First-principles data

Calculations on dolomite CaMgC2O6 (at 6 GPa) with PBEsol yield a calculated lowest direct bandgap of 5.481 eV. With PBE, we obtain for ZrWC (P3m1) an in-plane ρλ product of 50.33 10⁻¹⁶ Ω m² and a ρλ figure of merit for c-axis transport of 47.69 10⁻¹⁶ Ω m².